Calculations on Ni3Co [Pm-3m, #221] (keeping the Ni3Sn lattice) with PBEsol+DMFT yield a long-time d-shell moment in the paramagnet (maximum over sites) of 1.733 Bohr magnetons and a largest instantaneous d-shell moment m_inst of 1.925 Bohr magnetons.
Calculations on NiAuIn4 [P4/mmm] with PBEsol+DMFT yield a long-time d-shell moment in the paramagnet (maximum over sites) of 0.034 Bohr magnetons, a largest instantaneous d-shell moment m_inst of 0.949 Bohr magnetons and a m*/m_band of 1.077.
Calculations on Ti2FeAl3 [R-3m] with PBEsol+DMFT yield a long-time d-shell moment in the paramagnet (maximum over sites) of 0.763 Bohr magnetons, a largest instantaneous d-shell moment m_inst of 1.872 Bohr magnetons and a m*/m_band of 1.472.
Calculations on ZrNi2Si2 [Fmmm, #69] with PBEsol+DMFT yield a long-time d-shell moment in the paramagnet (maximum over sites) of 0.060 Bohr magnetons, a largest instantaneous d-shell moment m_inst of 0.966 Bohr magnetons and a m*/m_band of 1.140.
Calculations on WV3S6Te2 [P3m1, #156] with PBEsol+DMFT yield a long-time d-shell moment in the paramagnet (maximum over sites) of 0.621 Bohr magnetons, a largest instantaneous d-shell moment m_inst of 1.911 Bohr magnetons and a m*/m_band of 1.575.
With PBEsol+DMFT, we obtain for ScTi2InC [P4/mmm, #123] a long-time d-shell moment in the paramagnet (maximum over sites) of 0.210 Bohr magnetons, a largest instantaneous d-shell moment m_inst of 1.607 Bohr magnetons and a m*/m_band of 1.214.
Calculations on LuCoC2 [Amm2, #38] with PBEsol+DMFT yield a long-time d-shell moment in the paramagnet (maximum over sites) of 0.123 Bohr magnetons, a largest instantaneous d-shell moment m_inst of 1.420 Bohr magnetons and a m*/m_band of 1.264.
With PBEsol+DMFT, we obtain for Ru2AuAl3 [Cmmm] a long-time d-shell moment in the paramagnet (maximum over sites) of 0.046 Bohr magnetons, a largest instantaneous d-shell moment m_inst of 1.362 Bohr magnetons and a m*/m_band of 1.096.
Calculations on Cu3VSe3Te [R3m, #160] with PBEsol+DMFT yield a long-time d-shell moment in the paramagnet (maximum over sites) of 0.000 Bohr magnetons and a largest instantaneous d-shell moment m_inst of 1.820 Bohr magnetons.
With PBEsol+DMFT, we obtain for Hf5TiS6 [P-62m, #189] a long-time d-shell moment in the paramagnet (maximum over sites) of 0.028 Bohr magnetons, a largest instantaneous d-shell moment m_inst of 1.577 Bohr magnetons and a m*/m_band of 1.044.
Calculations on WTiCN [R3m, #160] (at p = 7.5 GPa) with PBEsol+DMFT yield a long-time d-shell moment in the paramagnet (maximum over sites) of 0.073 Bohr magnetons, a largest instantaneous d-shell moment m_inst of 1.491 Bohr magnetons and a m*/m_band of 1.047.
With PBEsol+DMFT, we obtain for ZrNiCuSi2 [I-4m2, #119] a long-time d-shell moment in the paramagnet (maximum over sites) of 0.033 Bohr magnetons, a largest instantaneous d-shell moment m_inst of 0.949 Bohr magnetons and a m*/m_band of 1.058.
With PBEsol+DMFT, we obtain for CrC [Fm-3m] a long-time d-shell moment in the paramagnet (maximum over sites) of 0.707 Bohr magnetons, a largest instantaneous d-shell moment m_inst of 2.025 Bohr magnetons and a m*/m_band of 1.743.
Calculations on hexagonal Co2Ge [P63/mmc] with PBEsol+DMFT yield a long-time d-shell moment in the paramagnet (maximum over sites) of 0.413 Bohr magnetons, a largest instantaneous d-shell moment m_inst of 1.464 Bohr magnetons and a m*/m_band of 1.627.
Calculations on WMn2Ga [Fm-3m, #225] with PBEsol+DMFT yield a long-time d-shell moment in the paramagnet (maximum over sites) of 0.896 Bohr magnetons, a largest instantaneous d-shell moment m_inst of 2.194 Bohr magnetons and a m*/m_band of 1.993.
With PBEsol+DMFT, we obtain for Ta2MoN3 [R32] a long-time d-shell moment in the paramagnet (maximum over sites) of 0.092 Bohr magnetons, a largest instantaneous d-shell moment m_inst of 1.656 Bohr magnetons and a m*/m_band of 1.058.